Simulation summary

crystal; space group; system; method; remark; result; lab value
TiSi; Cmmm; (100) surface, 9.0 Å film; PBEsol; -; E_surf 1.79 J/m2; -
zinc-blende CuCl; F-43m; (110) surface, 11.5 Å film; SCAN; doubtful: it includes the strain energy of another functional's geometry; E_surf 0.02 J/m2; -
MnSbS3; R-3; neutral S antisite on the Sb site (SSb), 30-atom cell, μi = μi(pure element); PET-OMat-S (machine-learned potential); doubtful: it includes the strain energy of another functional's geometry; defect formation enthalpy ΔHf 1.11 eV; -
ordered Si0.5Ge0.5; Pmma; (100) face, 9.9 Å slab, dangling bonds saturated with H; r2SCAN; -; electron affinity 3.37 eV; -
Al2CS; R3m; (11-20) face, film thickness 6.8 Å; PBEsol; -; "mean nearest-neighbor separation 1.943 Å; film thickness measured between the outermost atomic centers 5.766 Å; shortest interatomic distance d_min 1.702 Å"; -
molybdenum monophosphide; P63/mmc; (10-10) face, film thickness 11.0 Å; PBEsol; doubtful: it includes the strain energy of another functional's geometry; E_surf 1.80 J/m2; -
PdAu2; I4/mmm; -; PBE; -; density of states within about 0.4 eV of the Fermi energy 0.432 states/eV per atom; -
TaSnTe4; P2/m; two-dimensional (2D) nanosheet, 2 monolayers; PBE+D3(BJ); -; energy of cleavage 0.50 J/m2; -
ordered AlP0.4As0.6; I-4m2; (100) face, film thickness 7.9 Å; LDA; -; ionization potential 5.65 eV; -
YIn3; -; (111) slab, approximately 10 Å thick, with Al on the outermost In sites; r2SCAN+rVV10; -; electron work function 3.92 eV; -
Ag2CO3; P21/m; (001) surface, 4.9 Å film; r2SCAN; -; ionization potential 5.92 eV; -
hexagonal PrH3O3; -; (0001) face, film thickness 7.5 Å; PBE; -; electron work function 2.64 eV; -
cubic calcium difluoride; -; (110) face, film thickness 9.4 Å; HSE06@PBE; -; ionization potential 8.41 eV; CaF2 (Fm-3m): ionisation energy = 11.96 eV (printed as work function, Fermi energy plus half the gap)
Sc3Hf3FeTe2; Amm2; -; PBE; doubtful; density of states within about 0.4 eV of the Fermi energy 0.889 states/eV per atom; -
elemental iron; Fm-3m; (001) face, film thickness 18.7 Å; r2SCAN; doubtful; E_surf 3.69 J/m2; Fe (bcc, Im-3m): mean surface energy = 2.1 J/m²
In3Ga2Al3P3N5; Cm; -; PBEsol+D3(BJ); doubtful: it includes the strain energy of another functional's geometry; heat of formation -0.34 eV/atom; -
GeSiN2O; P21; -; PBE; -; "average high-frequency dielectric constant 3.705; orientationally averaged refractive index in the long-wavelength limit 1.925"; -
SnZnSe2; R3m; two-dimensional (2D) nanosheet, 2 monolayers; HSE06@PBE; doubtful; ionization potential 5.18 eV; -
indium monoantimonide; -; neutral In interstitial (In_i), supercell size: 32 atoms, chemical potential limit: Sb-rich; PBEsol; doubtful; defect formation enthalpy ΔHf 1.30 eV; -
BiSbSeTe2; R3m; sheet, 1 layer; r2SCAN+D3(BJ); doubtful; ionization potential 5.25 eV; -
InGa2Sb3; Imm2; (100) surface, 6.6 Å film; PBEsol; -; "mean nearest-neighbor separation 2.678 Å; film thickness measured between the outermost atomic centers 5.095 Å; shortest interatomic distance d_min 2.630 Å"; -
pyrite-type palladium diarsenide; -; -; optB88-vdW; -; density of states within about 0.4 eV of the Fermi energy 0.299 states/eV per atom; -
YScGa2O6; R3; -; PBEsol; -; "ρ 5.476 g/cc; mean nearest-neighbor separation 2.009 Å; unit-cell edge length a 5.263 Å; cell length c 14.01 Å; mean Y–neighbor distance (6 nearest neighbors) 2.277 Å; mean Sc–neighbor distance (6 nearest neighbors) 2.096 Å"; -
W2MoN3; P-6m2; neutral missing N atom (VN) (next to 6 W), cell size N_atoms = 24; PBE; -; density of states within about 0.4 eV of the Fermi energy 0.506 states/eV per atom; -